Simulation summary

| compound | symmetry | case | functional | remark | result | observed |
|---|---|---|---|---|---|---|
| NaSc2AuO4 | C2/m, no. 12 | -2.4% axial strain in the [100] direction | PBE | - | lattice constant a 12.41 Å; lattice constant b 3.269 Å; lattice constant c 5.622 Å; density 5.462 g/cm³; mean distance to the nearest neighbour 2.068 Å; shortest distance from Sc to its first shell of neighbours 2.083 Å | - |
| PbCaTi2O6 | P4/mmm, no. 123 | pressure: 3 GPa | PBE | - | volume 12 Å³/atom | - |
| PtCdSeTe | P4/mmm | - | PBEsol | - | energy of formation -0.2 eV/atom | - |
| HfTiSe6 | - | atomically thin sheet, keeping the HfTiS6 lattice | PBE | doubtful | work function 5.1 eV | - |
| GeSi3O8 | P2/m, no. 10 | +2% (010) biaxial strain | PBEsol | - | volume 8 Å³/atom | - |
| As4SSe5 | - | atomically thin sheet | HSE06@PBE | - | calculated smallest direct gap 1.536 eV | - |
| Ga4Te2SeS | P3m1, no. 156 | -2.4% (0001) biaxial strain | LDA | - | calculated band gap 0.2 eV | - |
| Pb2SbBr | P3m1 | - | PBE | - | elastic constant C11 35.42 GPa; elastic constant C12 16.25 GPa; elastic constant C13 15.46 GPa; elastic constant C33 23.28 GPa; elastic constant C44 -2.26 GPa | - |
| BaBi3 | Pm-3m, no. 221 | - | rSCAN | - | density of states within about 0.2 eV of the Fermi level 0.538 states/eV per atom; mean Fermi velocity 8.673 10⁵ m/s | - |
| SrCrO4 | I41/amd, no. 141 | - | PBEsol | - | lowest optical phonon at the zone centre (negative if imaginary) 62.38 cm⁻¹; mean electronic relative permittivity 3.396; long-wavelength refractive index (mean over directions) 1.843; birefringence (extraordinary less ordinary index) 0.126 | SrCrO4 (P21/c): refractive index = 2.01 |
| Hf3WO8 | P1, no. 1 | - | PBE | - | calculated band gap 0.0 eV | - |
| Ti2TaVC4 | C2/m, no. 12 | -1.5% (001) biaxial strain | PBEsol | - | volume 10 Å³/atom | - |